Computed values

[DFT (PBEsol)] Si2W, [001] step on the (110) surface, C11b type, unreconstructed, single-layer step, derived from a (320) vicinal slab, terrace width 11.3 Å (remark: such dipoles came out smaller than the few measured ones): step dipole moment per period (positive if it lowers the work function) = -0.396 D
[LDA on rescaled PBEsol geometries] NTi (Fm-3m), close-packed step with a square microfacet (A-step) on the Ti termination of the (111) surface, stepped (113) surface, 4.3 Å terraces separated by unreconstructed monolayer-high steps, edge termination favored by PBEsol at the middle of the chemical potential range, least coordinated site N with 3 neighbors, 1.3 N atoms per period above the bulk-plus-terrace count (remark: such dipoles came out smaller than the few measured ones): step dipole moment per period (positive if it lowers the work function) = 0.012 D
[DFT (PBEsol)] Co (Fm-3m), close-packed B-type step (triangular microfacet) on the (111) surface, obtained from the unreconstructed stepped (553) surface with single-layer steps and 9.2 Å terraces (remark: such dipoles came out smaller than the few measured ones): step dipole moment per period (positive if it lowers the work function) = 0.225 D